RPBE//r2SCAN+rVV10 gives the etch step HF(g) → F (on 1 In) + H (on 1 O) (HF splitting its H-F bond, starting over Zn and O) on amorphous InGaZnO₄ (6.9 OH/nm²) (1.16 nm² surface cell) (remark: not checked against measurements; one patch of a glass that a learned potential made; other bonds change too; the surface is metastable, as it has a lower form) an energy of reaction ΔEr for the same dissociation to the most energetically favorable product found (referenced to separated reactants, bonding not necessarily as written) of -0.81 eV.
RPBE//r2SCAN+rVV10 gives the etch step *TiF2 + HF(g) → *TiF2-F + H (on 1 O) (HF splitting its H-F bond) on rutile-type TiO₂(110) fluorinated to 5.2 terminal F and 5.2 bridging F per square nanometer (starting coordination of one Ti at the site: 4 O at 1.86, 1.90, 1.90, 2.02 Å + 2 F at 1.97, 1.97 Å, A_cell = 1.15 nm²) (remark: not checked against measurements; other bonds change too; sensitive to the slab's thickness; the surface is metastable, as it has a lower form) an energy of reaction ΔEr for the same dissociation to the most energetically favorable product found (referenced to separated reactants, bonding not necessarily as written) of -1.22 eV.